Computed values

Task: estimate the HSE06 on r2SCAN geometries result for Ta_Si at the 30° Shockley partial in elemental silicon (space group Fd-3m, No. 227) (Burgers vector 1/6⟨112⟩, line along ⟨110⟩, glide plane (111), core structure: glide set, with its core atoms paired along the line, one defect per 15.4 Å of line) (remark: not checked against measurements).
Answer: equilibrium charge state q at the dislocation core for E<sub>F</sub> = E<sub>VBM</sub> + E<sub>g</sub>/2 1 e, equilibrium charge state q in the bulk for E<sub>F</sub> = E<sub>VBM</sub> + E<sub>g</sub>/2 0.00 e, core-site defect level (+1/0) above bulk E<sub>v</sub> 0.65 eV, (+1/0) transition level above the bulk valence band maximum for the defect in bulk material 0.36 eV and (0/-1) transition level above the bulk valence band maximum for the defect in bulk material 0.81 eV

Q: What does r2SCAN give for Zn_i in amorphous HfO<sub>2</sub> (Fermi level at mid-gap) (remark: not checked against measurements; a learned potential made the glass)?
A: The thermodynamically stable charge state is 2 e.

Q: What does HSE06 on r2SCAN geometries give for In_Ga at the P core of the 30° Shockley partial dislocation in gallium monophosphide (space group F-43m, No. 216) (Burgers vector 1/6⟨112⟩, line along ⟨110⟩, glide plane (111), core structure: glide set, with its core atoms paired along the line, one defect per 15.4 Å of line) (remark: not checked against measurements)?
A: The equilibrium charge state q at the dislocation core for E<sub>F</sub> = E<sub>VBM</sub> + E<sub>g</sub>/2 is 0.00 e and the equilibrium charge state q in the bulk for E<sub>F</sub> = E<sub>VBM</sub> + E<sub>g</sub>/2 is 0.00 e.

Task: estimate the HSE06 on r2SCAN geometries result for Cr dopant on the Si sublattice at the C core of the 90° Shockley partial on the basal plane in carborundum (space group P6<sub>3</sub>mc, No. 186) (4H polytype, Burgers vector 1/3⟨1-100⟩, line along ⟨11-20⟩, glide plane (0001), core structure: glide set, with the single-period reconstruction, one defect per 12.3 Å of line) (remark: not checked against measurements).
Answer: equilibrium charge state q at the dislocation core for E<sub>F</sub> = E<sub>VBM</sub> + E<sub>g</sub>/2 0.00 e, equilibrium charge state q in the bulk for E<sub>F</sub> = E<sub>VBM</sub> + E<sub>g</sub>/2 0.00 e, core-site defect level (0/-1) above bulk E<sub>v</sub> 2.27 eV, (+1/0) transition level above the bulk valence band maximum for the defect in bulk material 0.01 eV, (0/-1) transition level above the bulk valence band maximum for the defect in bulk material 2.36 eV and (-1/-2) transition level above the bulk valence band maximum for the defect in bulk material 3.04 eV